freestanding Hf0.5Zr0.5O2 membrane with (111) faces and 5 cation layers, derived from the polar oIII polymorph (Pca2_1), polarization along c, alternating Hf and Zr planes, 1 Cl⁻ adsorbed on the positive surface and as many H⁺ on the negative surface per 45 Å² cell by r2SCAN+rVV10 (remark: not checked against measurements) => surface energy σ (mean of both faces, relative to the crystal and free HCl at 0 K) 1.2 J m⁻², excess energy over the bulk monoclinic (P21/c) polymorph and free HCl molecules at 0 K 368.4 meV per cation, E(parent bulk) − E(monoclinic P21/c bulk) 38.7 meV per cation, ΔE per surface charge pair added by HCl uptake, vs. the bare slab (negative if favorable) -2.825 eV
Pt2Si (I4/mmm), (211) surface, outer planes as cut: Pt/Pt/Si/Pt at depths of 0.0/0.8/1.3/1.7 Å, axes: 4.0 × 4.0 × 6.0 Å by r2SCAN+rVV10//rev-vdW-DF2 (remark: not checked against measurements) => surface energy σ (at mid-range chemical potentials) 2.4 J m⁻²
isolated slab with 2 metal-atom layers built from bulk non-polar Pbcn ZrO2 in the (110) orientation, orientation given in the axes of a 5.0 × 5.6 × 5.2 Å cell, both faces clean, constrained to its original symmetry by r2SCAN on r2SCAN+rVV10 geometries (remark: not checked against measurements; the Pbcn crystal isn't quite a minimum; keeps its phase only while its symmetry is held) => surface energy σ (mean of both faces) 1.4 J m⁻², relative energy ΔE referenced to monoclinic P21/c bulk 999.6 meV per cation, magnitude of the vacuum-level offset between the two faces 0.00 eV
free-standing HfO2 slab (parent phase: monoclinic P21/c, orientation: (010), cation layers: 6), each face losing 2 O per 26 Å² and gaining 2 F for every O lost by PBEsol on r2SCAN+rVV10 geometries (remark: not checked against measurements) => surface energy σ (mean of both faces, relative to the crystal and free HF and H2O at 0 K) -1.0 J m⁻², energy with respect to the bulk monoclinic (P21/c) phase and isolated HF and H2O molecules at 0 K -274.3 meV per cation, ΔE per O → 2 F exchange vs. the bare slab (HF in, H2O out, negative if favorable) -2.038 eV, magnitude of the vacuum-level offset between the two faces 0.00 eV
WSi2 (tungsten disilicide) (I4/mmm), (112) face, outer planes as cut: W/Si/Si/W at depths of 0.0/0.7/1.3/2.0 Å, axes: 3.2 × 3.2 × 7.9 Å by rev-vdW-DF2 (remark: not checked against measurements) => surface energy σ (at mid-range chemical potentials) 3.5 J m⁻², surface energy σ (Si-poor limit) 3.3 J m⁻², surface energy σ (Si-rich limit) 3.7 J m⁻²
CuAl2 (copper dialuminide) (I4/mcm), (100) face, outer planes as cut: Al2/Cu2/Al2/Al2 at depths of 0.0/1.0/1.9/3.0 Å, axes: 6.0 × 6.0 × 4.9 Å by RPBE//rev-vdW-DF2 (remark: not checked against measurements) => surface energy σ 1.2 J m⁻²
Ir (Fm-3m), (354) surface, unreconstructed, vicinal to (111) by DFT-PBEsol (remark: not checked against measurements) => surface energy σ 3.0 J m⁻²
RuAl (ruthenium aluminide) (Pm-3m), (320) face, miscut from (110), not reconstructed, energetically preferred edge in PBEsol at the middle of the chemical potential range, most undercoordinated atom aluminum with 8 neighbors, 0.5 Al atoms per period above the bulk-plus-terrace count by r2SCAN+rVV10 on rescaled PBEsol geometries (remark: not checked against measurements) => surface energy σ (chemical potentials midway between the pure elements' limits) 2.5 J m⁻²
TiN (titanium nitride) (Fm-3m), (331) face, off-axis (111) (N termination), non-reconstructed, step termination of second-lowest PBEsol energy at midpoint μ, min. coordination 2 at N, nitrogen surplus of 0.33 atoms/period after accounting for bulk and terraces by LDA on rescaled PBEsol geometries (remark: not checked against measurements; may include a rearrangement that the flat terrace's cell can't make) => surface energy σ (chemical potentials midway between the pure elements' limits) 5.9 J m⁻²
a free-standing (100) film of 4 cation layers cut from α-PbO2-type (Pbcn) GeO2, indexed on a 4.3 × 5.3 × 4.8 Å cell, bare by r2SCAN+rVV10 (remark: not checked against measurements) => surface energy σ (mean of both faces) 2.1 J m⁻², relative energy E_rel (bulk P42/mnm rutile = 0) 931.2 meV per cation, excess energy of the underlying bulk polymorph over bulk rutile (P42/mnm) 99.7 meV per cation, magnitude of the vacuum-level offset between the two faces 0.00 eV
MoSi2 (I4/mmm), (101) surface, outer planes as cut: Mo/Si/Si/Mo at depths of 0.0/1.0/2.0/3.0 Å, axes: 3.2 × 3.2 × 7.9 Å by optB88-vdW//rev-vdW-DF2 (remark: not checked against measurements) => surface energy σ (at mid-range chemical potentials) 3.6 J m⁻²
a free-standing (100) film of 2 cation layers cut from β (C2/m) Ga2O3, indexed on a 12.2 × 3.0 × 5.8 Å cell, bare by PBEsol on r2SCAN+rVV10 geometries (remark: not checked against measurements) => surface energy σ (mean of both faces) 0.5 J m⁻², energy relative to the bulk β (C2/m) phase 301.8 meV per cation, magnitude of the vacuum-level offset between the two faces 0.00 eV
4-cation-layer unsupported (112) slab of anatase TiO2 (space group I41/amd), nothing adsorbed on either face by PBEsol on r2SCAN+rVV10 geometries (remark: not checked against measurements) => surface energy σ (mean of both faces) 0.9 J m⁻², magnitude of the vacuum-level offset between the two faces 0.00 eV
free-standing (100) film of 8 cation layers cut from body-centred tetragonal (P42/mnm) ZnO, indexed with a = 5.5 Å, b = 5.5 Å, c = 3.3 Å, no adsorbates by r2SCAN+rVV10 (remark: not checked against measurements) => surface energy σ (mean of both faces) 0.9 J m⁻², E − E_bulk(wurtzite, P63mc) 205.1 meV per cation, energy of the crystal that it was cut from relative to the bulk wurtzite (P63mc) phase 76.7 meV per cation, magnitude of the vacuum-level offset between the two faces 0.01 eV
Al3Ta (tantalum trialuminide) (I4/mmm), (103) face, outer planes as cut: Al/Ta/Al/Al at depths of 0.0/0.6/1.1/1.7 Å, axes: 3.8 × 3.8 × 8.6 Å by rev-vdW-DF2 (remark: not checked against measurements) => surface energy σ (at mid-range chemical potentials) 2.7 J m⁻², surface energy σ (Al-poor limit) 2.7 J m⁻², surface energy σ (Al-rich limit) 2.8 J m⁻²
ZrSi2 (zirconium disilicide) (Cmcm), (131) face, outer planes as cut: Si2/ZrSi/Si/Zr at depths of 0.0/0.2/2.1/2.2 Å, axes: 3.7 × 14.8 × 3.7 Å by optB88-vdW//rev-vdW-DF2 (remark: not checked against measurements) => surface energy σ (at mid-range chemical potentials) 2.1 J m⁻²
RhSi (rhodium silicide) (Pnma), (100) face, outer planes as cut: Rh2/Si/Si/Rh2 at depths of 0.0/1.0/1.8/2.8 Å, axes: 5.6 × 3.1 × 6.4 Å by rev-vdW-DF2 (remark: not checked against measurements) => surface energy σ (at mid-range chemical potentials) 3.0 J m⁻², surface energy σ (Si-poor limit) 2.6 J m⁻², surface energy σ (Si-rich limit) 3.4 J m⁻²
Al3Ni2 (P-3m1), (0001) face, outer planes as cut: Ni/Al/Al/Ni at depths of 0.0/1.0/2.4/3.5 Å, axes: 4.0 × 4.0 × 4.9 Å by r2SCAN+rVV10//rev-vdW-DF2 (remark: not checked against measurements) => surface energy σ (at mid-range chemical potentials) 3.6 J m⁻²